Simulation summary

Task: estimate the r2SCAN with HSE06 band edges result for a C atom occupying an In lattice site (C<sub>In</sub>) in InAlP<sub>2</sub> (P-4m2) (μ<sub>i</sub> = μ<sub>i</sub>(pure element) for every species) (remark: not checked against measurements).
Answer: formation energy with Fermi level in mid gap 4.81 eV and most stable charge with Fermi level in mid gap 1 e